First-principles data

Task: estimate the HSEsol result for Ta3NbP4 in C2, no. 5 (remark: doubtful: it includes the strain energy of another functional's geometry).
Answer: formation energy referenced to the I41md phases of NbP and TaP -1.475 meV per atom